Calculations on Tl₃Ba₂PaS₆ [#12] with r2SCAN+rVV10 yield a shear modulus G of 17.2 GPa, a Young's modulus of 44.4 GPa, a Poisson ratio of 0.29, a ρ of 6.05 g cm⁻³, a modulus of hydrostatic compression of 34.8 GPa and a universal anisotropy index A^U of 1.1.

Calculations on Ba₅Ga₆ [#193] with r2SCAN yield a V/N of 35 Å^3/atom.

With r2SCAN+rVV10, we obtain for Rb₂LiNbS₄ [#2] a C24 of 2.6 GPa, a C25 of -0.3 GPa, a C26 of 1.9 GPa, a C34 of -5.5 GPa, a C35 of 0.0 GPa and a C36 of -0.4 GPa.

With r2SCAN, we obtain for Y₂RhIr₃P₄ [#115] a DOS(E_F) (with SOC) of 0.43 per eV per atom and a cohesive energy including spin-orbit coupling of 5.74 eV atom⁻¹.